DFT results

Co₂MgO₄ (P4₁22) was studied in r²SCAN, where its total magnetic moment per atom equals 0.0 Bohr magnetons per atom.
Within r²SCAN, YB₂C₂ (I4/mcm) is found to have a total magnetic moment per atom of 0.0 Bohr magnetons per atom.
Within HSE, TiAlLaBaO₆ (F4̄3m) is found to have a total magnetic moment per atom of 0.0 Bohr magnetons per atom.
Within r2SCAN+rVV10, MgBeSe2 (R3m) is found to have a total magnetic moment per atom of 0.0 Bohr magnetons per atom.
TlAc₃La₈Po₁₂ (P3̄m1) was studied in r²SCAN, where its total magnetic moment per atom equals 0.0 Bohr magnetons per atom.
Sc₃LiSe₄ (R3̄m) was studied in r²SCAN, where its total magnetic moment per atom equals 0.0 Bohr magnetons per atom.
Within r2SCAN+U, V₃Mn₂Pb₂NaO₁₂ (C2/c) is found to have a total magnetic moment per atom of 0.0 Bohr magnetons per atom.
WTa₆ (Cmmm) was studied in r²SCAN, where its total magnetic moment per atom equals 0.0 Bohr magnetons per atom.